Calculated properties

rVV10 gives AsNbO4 [P-1] a calculated direct gap Eg,dir of 2.844 eV.
LAK gives cubic BiAuCa2 [Fm-3m] (remark: doubtful: the gap is so narrow that the bands may be crossed or inverted) a calculated direct gap Eg,dir of 0.142 eV.
HSE06 gives monoclinic Sn2CaK2S4 (100) [C2/m] (film thickness 6.5 Å) a calculated direct gap Eg,dir of 2.290 eV.
PBEsol predicts that the (11-20) surface of AlSiCN [P3m1] (6.2 Å film) has a calculated direct gap Eg,dir of 2.400 eV.
r2SCAN predicts that monoclinic WScN3 (010) [P21/m] (film thickness 5.2 Å) has a calculated direct gap Eg,dir of 1.415 eV.
HSE06 gives orthorhombic Ga5NAs4 (100) [Imm2] (film thickness 5.8 Å) a calculated direct gap Eg,dir of 1.365 eV.
HSEsol predicts that monoclinic InTlF3 (110) [C2/m] (film thickness 8.4 Å) has a calculated direct gap Eg,dir of 3.772 eV.
HSE06 predicts that cubic BaKSb (110) [F-43m] (film thickness 8.6 Å) has a calculated direct gap Eg,dir of 1.233 eV.